First-principles data

L12 TiIr3 [Pm-3m] (at 5 GPa) was studied in vdW-DF2 (remark: without LO-TO splitting), where its ω_max(Γ) equals 167 cm^-1. BaHBrCl [Pm, #6] (at 2 GPa) was studied in r2SCAN (remark: without LO-TO splitting), where its ω_max(Γ) equals 4388 cm^-1. GaInAsBi [P3m1] was studied in r2SCAN (remark: without LO-TO splitting), where its ω_max(Γ) equals 244 cm^-1. Within rVV10, Sb2SSeTe [P21/m, #11] (remark: without LO-TO splitting) is found to have an ω_max(Γ) of 239 cm^-1. Within MACE-MPA-0 (machine-learned potential), MgSn4S5 [R-3m, #166] (remark: without LO-TO splitting) is found to have an ω_max(Γ) of 264 cm^-1. Ca2SnGeS4 [P2/m] (on the lattice of Ca2SnGeSe4) was studied in HSE06 (remark: without LO-TO splitting), where its ω_max(Γ) equals 235 cm^-1. Within WC, InAuO2 [R-3m, #166] (remark: without LO-TO splitting) is found to have an ω_max(Γ) of 617 cm^-1. Within r²SCAN+D3(BJ), AlPS2Se2 [C2, #5] (remark: without LO-TO splitting) is found to have an ω_max(Γ) of 536 cm^-1. Within HSE06, CoMnZrGe [F-43m, #216] (remark: without LO-TO splitting) is found to have an ω_max(Γ) of 278 cm^-1. Within HSE06, Sc3As2S [Immm, #71] (-2% (100) biaxial strain) (remark: without LO-TO splitting) is found to have an ω_max(Γ) of 313 cm^-1. barium yttrium tantalate (Ba2YTaO6) [C2/m, #12] was studied in PBEsol (remark: without LO-TO splitting), where its ω_max(Γ) equals 802 cm^-1. Ga2RaBr6 [R3, #146] was studied in r²SCAN+D3(BJ) (remark: without LO-TO splitting), where its ω_max(Γ) equals 306 cm^-1. Within PET-OMat-S (machine-learned potential), RuGa2Al6 [P-62m] (remark: without LO-TO splitting) is found to have an ω_max(Γ) of 315 cm^-1. Within PET-OMat-S (machine-learned potential), SnNi4Dy [Cmmm, #65] (remark: without LO-TO splitting) is found to have an ω_max(Γ) of 309 cm^-1. Within HSE06, nickel monoboride (NiB) [Cmcm, #63] ([010]–[100] shear strain: +1.5%) (remark: without LO-TO splitting) is found to have an ω_max(Γ) of 797 cm^-1. Within HSE06, Ti2N [R-3m] (remark: without LO-TO splitting) is found to have an ω_max(Γ) of 638 cm^-1.